When Te-site Sb (Sb_Te) in trigonal Mo2S5TeW (space group P3m1, No. 156) (1 in 7) is calculated with DFT-HSE06 (remark: doubtful), the cell spin magnetic moment is 0.500 μ_B and the maximum site-projected spin moment is 0.088 μ_B.
When a (110)-oriented surface of tetragonal TiTa2 intermetallic (space group I4/mmm, No. 139) (11.6 Å film) is calculated with DFT-r2SCAN, the specific surface energy is 2.3 J m-2.
When a neutral Pd-site vacancy (V_Pd) (site 2 of 7) in monoclinic Pd11In5 intermetallic (space group P2/m, No. 10) (32-atom cell, In-rich) is calculated with DFT-r2SCAN, the formation enthalpy is 0.4 eV.
We ran DFT-r2SCAN on a (11-20)-oriented surface of rhombohedral tantalum ruthenium cobalt silicide (Ta2RuCoSi2) (space group R-3m, No. 166) (7.8 Å film) and found that its mean nearest-neighbor separation is 2.408 Å, its vertical distance between the film's topmost and bottommost nuclei is 5.857 Å and its shortest interatomic distance is 2.342 Å.
We ran SG4 on a (110)-oriented surface of tetragonal ScNi5Al4 intermetallic (space group P4/mmm, No. 123) (8.2 Å film) and found that its electronic density of states near the Fermi level (within about 0.2 eV) is 0.552 states/eV per atom.
We ran HISS on the triclinic As2CdGeRb (001) surface (space group P-1, No. 2) (12.2 Å film) (remark: doubtful: it includes the strain energy of another functional's geometry) and found that its specific surface energy is 0.6 J m-2.
When NiPd5C2 (space group C2) is calculated with DFT-HSE06, the calculated band-gap energy is 0.0 eV.
We ran r²SCAN+D3(BJ) on a 2D sheet of monoclinic hafnium vanadium sulfide (Hf3V2S10) (space group C2/m, No. 12) (2 layers) and found that its mean nearest-neighbor separation is 2.431 Å, its thickness between the outermost atoms is 8.900 Å and its average interlayer distance d is 5.804 Å.
We ran WC on triclinic AlAs4BGa6N4 (space group P1, No. 1) (remark: doubtful: it includes the strain energy of another functional's geometry) and found that its mixing enthalpy with respect to Cm Ga3BN2As2 and Cm Ga3AlN2As2 is 4.265 meV atom⁻¹.
We ran DFT-PBEsol on a (001)-oriented surface of tetragonal TiAl intermetallic (space group I41/amd, No. 141) (10.9 Å film) and found that its electron work function is 4.2 eV.
When a (110) surface slab of ordered Ta2W0.5Mo0.5 (about 9 Å thick, with Ti for the outermost W) is calculated with DFT-HSE06, the calculated band-gap energy is 0.0 eV.
We ran vdW-DF on triclinic ordered Ge2.5Si2.5C (space group P1, No. 1) and found that its electronic density of states near the Fermi level (within about 0.4 eV) is 0.115 states/eV per atom.
When the (101) surface of gamma-ZrH (space group P42/mmc) (10.8 Å film) is calculated with WC, the calculated band-gap energy is 0.0 eV.
We ran r²SCAN+rVV10 on the monoclinic Ni3Se4Te2 (110) surface (space group C2/m, No. 12) (7.2 Å film) and found that its calculated band-gap energy is 0.0 eV.
When a (11-20)-oriented surface of hexagonal Ir3Ni intermetallic (space group P-6m2, No. 187) (6.7 Å film) is calculated with DFT-PBEsol, the electronic density of states near the Fermi level (within about 0.2 eV) is 1.581 states/eV per atom.
When rhombohedral O4SiZn2 (space group R-3, No. 148) is calculated with DD-RSH-CAM, the calculated band-gap energy is 7.3 eV. When it is measured, the band gap is 5.4 eV (willemite).
We ran DFT-PBEsol on the trigonal C4HfSiZr2 (11-20) surface (space group P3m1, No. 156) (3.4 Å film) and found that its E_vac − E_CBM is 2.8 eV.
We ran DFT-r2SCAN on a (11-20)-oriented surface of rhombohedral indium telluride (In3Te) (space group R-3m, No. 166) (8.2 Å film) and found that its electron work function is 4.0 eV.
We ran DFT-r2SCAN on In3Ga2Te5 (space group I4/mmm) and found that its V/N is 28 Å3/atom.
We ran DFT-r2SCAN on orthorhombic NbW3 intermetallic (space group Immm, No. 71) and found that its theoretical density is 16.38 g/cc, its mean nearest-neighbor separation is 2.752 Å, its length of lattice vector a is 3.194 Å, its cell length b is 4.521 Å, its c lattice constant is 18.10 Å and its average distance from W to its 8 nearest neighbors is 2.767 Å.
When Ga-site Sn (Sn_Ga) (next to 3 As and 1 P) in orthorhombic Al3As4Ga3P2 (space group Pmm2, No. 25) (1 in 6) is calculated with PET-OMat-S (machine-learned potential), the substitutional energy is 1.1 eV.
When monoclinic I2PSbZn2 (space group Pm, No. 6) is calculated with DFT (LDA), the calculated band-gap energy is 0.0 eV.
We ran AM05 on a neutral Zn-site vacancy (V_Zn) (site 4 of 4) in monoclinic Mg2S3Se3Zn4 (space group Cm, No. 8) (24-atom cell) and found that its cell spin magnetic moment is 0.004 μ_B and its maximum site-projected spin moment is 0.000 μ_B.
We ran DFT-PBEsol on a (100)-oriented surface of monoclinic Y3Pt2Ni intermetallic (space group P21/m, No. 11) (10.9 Å film) and found that its electron work function is 3.1 eV.
We ran DFT (LDA) on tetragonal silver cadmium aluminum sulfide (AgCd2AlS4) (space group I-42m, No. 121) and found that its conduction-band effective mass is 0.15 m₀.
When monoclinic strontium tin iodide (Sr2SnI6) (space group C2/m, No. 12) is calculated with HLE17, the conduction-band effective mass is 0.92 m₀.
We ran DFT-r2SCAN on a (100) surface slab of VRh2 intermetallic (about 10 Å thick) and found that its electron work function is 4.4 eV.
We ran SevenNet-l3i5 (machine-learned potential) on a neutral Pt vacancy (9-fold site) in CaPt3P (space group Pm) (30-atom cell, from the pure elements) and found that its formation enthalpy is 1.3 eV.
When Mg2Ga2AlVS6Se2 (space group Cm) is calculated with WC, the net spin moment is 0.1 μB/atom.
We ran DFT-r2SCAN on a neutral Rb vacancy in Rb2TeAt6 (space group I4/m) (36-atom cell) and found that its average outward relaxation of the first-neighbor shell around the defect is 0.019 Å and its greatest distance moved by any host atom is 0.111 Å.
When trigonal BrC19Si20 (space group P3m1, No. 156) is calculated with SCAN, the calculated largest eigenvalue gap in the neighborhood of the Fermi level is 0.533 eV and the calculated HOMO-LUMO gap is 0.000 eV.
We ran r²SCAN+rVV10 on TaW2SnS8 (space group P3m1) and found that its electronic density of states near the Fermi level (within about 0.4 eV) is 0.205 states/eV per atom.